DFT-HSE06 predicts that ordered CuAl0.5Ga0.5S0.5Se1.5 (P1, #1) has a formation energy per atom of -0.75 eV per atom.
DFT-r2SCAN gives FeTi2Si2 (P4/mbm, #127) (remark: doubtful) a formation energy per atom of -0.66 eV per atom.
WC gives TlSbF8 (Amm2) (remark: doubtful: it relaxed to a cell whose proportions differ from the given one's by over 8%) a formation energy per atom of -1.94 eV per atom.
DFT-r2SCAN gives Au2CdGeSe3Te (Cm, #8) a formation energy per atom of -0.21 eV per atom.
AM05 predicts that CaY2O4 (Fd-3m, #227) has a formation energy per atom of -3.45 eV per atom.
PET-OMat-S (machine-learned potential) predicts that Co2TiSi2 (I4/mmm, #139) has a formation energy per atom of -0.61 eV per atom.
RPA@r²SCAN predicts that Pt2CuZn (I4/mmm, #139) (remark: doubtful: it includes the strain energy of another functional's geometry) has a formation energy per atom of -0.42 eV per atom.
TM gives Ba3TaS6 (C2/m, #12) (remark: doubtful: it includes the strain energy of another functional's geometry) a formation energy per atom of -1.58 eV per atom.
DFT-PBEsol gives La2Hf2O7 (P21, #4) (remark: doubtful: two programs disagree under PBEsol) a formation energy per atom of -3.57 eV per atom.
DFT-PBEsol gives Hf6MoSi (Pm-3, #200) a formation energy per atom of -0.06 eV per atom.
DFT-PBEsol gives Au2AlBO4 (I-4) a formation energy per atom of -1.38 eV per atom.
MACE-MPA-0 (machine-learned potential) gives Hf5RhCo4 (P4/mmm, #123) a formation energy per atom of -0.49 eV per atom.